First-principles data

PBE gives Co3S4 [Fd-3m] a formation energy per atom of -0.44 eV atom⁻¹. Experimentally, it has a formation enthalpy of -359.2 kJ/mol, or -0.5318 eV/atom (298 K). PET-OMat-S (machine-learned potential) gives TmFe2In [Fm-3m] a formation energy per atom of 0.14 eV atom⁻¹.